r²SCAN+rVV10 run on orthorhombic In4Cl3F (space group Pmn21) finished: per-atom electron population of the occupied In(5s) states = 1.6, centroid of the occupied In 5s PDOS (E_VBM = 0) = -3.21 eV, per-atom electron population of the occupied In(5p) states = 0.8, centroid of the occupied In 5p PDOS (E_VBM = 0) = -3.81 eV, per-atom electron population of the occupied Cl(3p) states = 5.4, centroid of the occupied Cl 3p PDOS (E_VBM = 0) = -3.75 eV
r²SCAN run on orthorhombic Hf3Ir6Si5 (space group Pmmn) finished: per-atom electron population of the occupied Hf(5d) states = 3.1, occupied Hf 5d band center relative to the Fermi level = -3.44 eV, per-atom electron population of the occupied Ir(5d) states = 8.0, occupied Ir 5d band center relative to the Fermi level = -3.95 eV, per-atom electron population of the occupied Si(3p) states = 2.9, occupied Si 3p band center relative to the Fermi level = -5.00 eV
r²SCAN+rVV10 run on RhF6 (space group Pnma) finished: per-atom electron population of the occupied Rh(4d) states = 6.1, centroid of the occupied Rh 4d PDOS (E_VBM = 0) = -4.83 eV, per-atom electron population of the occupied F(2p) states = 5.3, centroid of the occupied F 2p PDOS (E_VBM = 0) = -2.11 eV
r²SCAN+rVV10 run on hexagonal Ho6FeBi2 (space group P-62m) finished: per-atom electron population of the occupied Ho(5d) states = 2.1, occupied Ho 5d band center relative to the Fermi level = -1.65 eV, per-atom electron population of the occupied Fe(3d) states = 6.7, occupied Fe 3d band center relative to the Fermi level = -2.53 eV, per-atom electron population of the occupied Bi(6s) states = 1.6, occupied Bi 6s band center relative to the Fermi level = -11.37 eV
r²SCAN run on monoclinic InGa3N4 (space group Cm) finished: per-atom electron population of the occupied Ga(4p) states = 0.9, centroid of the occupied Ga 4p PDOS (E_VBM = 0) = -3.38 eV, per-atom electron population of the occupied N(2p) states = 4.2, centroid of the occupied N 2p PDOS (E_VBM = 0) = -2.78 eV
r²SCAN run on TiMnIrGa (space group I-4m2) finished: per-atom electron population of the occupied Ga(4s) states = 1.2, centroid of the occupied Ga 4s PDOS (E_VBM = 0) = -7.84 eV, per-atom electron population of the occupied Ga(4p) states = 2.8, centroid of the occupied Ga 4p PDOS (E_VBM = 0) = -3.83 eV
r²SCAN run on trigonal SrCaCu2Ga2 (space group P-3m1) finished: per-atom electron population of the occupied Cu(3d) states = 9.8, occupied Cu 3d band center relative to the Fermi level = -3.00 eV, per-atom electron population of the occupied Ga(4s) states = 1.6, occupied Ga 4s band center relative to the Fermi level = -6.13 eV, per-atom electron population of the occupied Ga(4p) states = 2.9, occupied Ga 4p band center relative to the Fermi level = -1.79 eV
r²SCAN run on YIr2In5 (space group Immm) finished: per-atom electron population of the occupied Y(4d) states = 1.8, occupied Y 4d band center relative to the Fermi level = -2.28 eV, per-atom electron population of the occupied Ir(5d) states = 8.2, occupied Ir 5d band center relative to the Fermi level = -2.39 eV, per-atom electron population of the occupied In(5s) states = 1.0, occupied In 5s band center relative to the Fermi level = -6.10 eV
r²SCAN run on cubic ZrNbMoIr (space group F-43m) finished: per-atom electron population of the occupied Ir(5d) states = 7.8, occupied Ir 5d band center relative to the Fermi level = -3.92 eV
r²SCAN run on tetragonal LaPt2CuZn (space group I-4m2) finished: per-atom electron population of the occupied La(5d) states = 2.1, occupied La 5d band center relative to the Fermi level = -3.13 eV, per-atom electron population of the occupied La(4f) states = 0.2, occupied La 4f band center relative to the Fermi level = -2.52 eV, per-atom electron population of the occupied Pt(5d) states = 9.1, occupied Pt 5d band center relative to the Fermi level = -3.40 eV
r²SCAN+rVV10 run on tetragonal C8H16HgMnN12S8 (space group I-4) finished: per-atom electron population of the occupied Hg(5d) states = 10, centroid of the occupied Hg 5d PDOS (E_VBM = 0) = -6.10 eV, per-atom electron population of the occupied Mn(3d) states = 5.2, centroid of the occupied Mn 3d PDOS (E_VBM = 0) = -1.72 eV, per-atom electron population of the occupied C(2p) states = 2.0, centroid of the occupied C 2p PDOS (E_VBM = 0) = -5.25 eV
r²SCAN+rVV10 run on Ba2SrZn2P4 (space group C2/m) finished: per-atom electron population of the occupied Ba(5p) states = 6.0, centroid of the occupied Ba 5p PDOS (E_VBM = 0) = -13.47 eV, per-atom electron population of the occupied Zn(3d) states = 10, centroid of the occupied Zn 3d PDOS (E_VBM = 0) = -7.44 eV, per-atom electron population of the occupied P(3p) states = 4.6, centroid of the occupied P 3p PDOS (E_VBM = 0) = -2.60 eV
r²SCAN run on U2CuSb4 (space group P-4m2) finished: per-atom electron population of the occupied U(6d) states = 2.7, per-atom electron population of the occupied U(5f) states = 3.0, occupied U 5f band center relative to the Fermi level = -0.72 eV, per-atom electron population of the occupied Cu(3d) states = 9.7, occupied Cu 3d band center relative to the Fermi level = -3.68 eV, per-atom electron population of the occupied Sb(5s) states = 1.5
r²SCAN run on tetragonal Nd2Rh2In (space group P4/mbm) finished: per-atom electron population of the occupied In(5p) states = 2.0, occupied In 5p band center relative to the Fermi level = -2.23 eV
r²SCAN run on orthorhombic ScZrPd (space group Cmcm) finished: per-atom electron population of the occupied Sc(3d) states = 1.7, occupied Sc 3d band center relative to the Fermi level = -1.99 eV, per-atom electron population of the occupied Zr(4d) states = 3.2, occupied Zr 4d band center relative to the Fermi level = -1.47 eV, per-atom electron population of the occupied Pd(4d) states = 9.2, occupied Pd 4d band center relative to the Fermi level = -3.71 eV
r²SCAN run on cubic ThFe4P12 (space group Im-3) finished: per-atom electron population of the occupied P(3p) states = 3.4, centroid of the occupied P 3p PDOS (E_VBM = 0) = -4.38 eV